Calculated properties

With r2SCAN, we obtain for Pt diffusion along the Σ11 (113)[1-10] symmetric tilt grain boundary in fcc Ir (remark: this method missed its lab check) an energy of the substitutional Pt above the most stable state of Pt there of 0.00 eV and an energy of the pair of substitutional Pt and a vacancy on Ir sites above the most stable state of Pt there of 1.27 eV.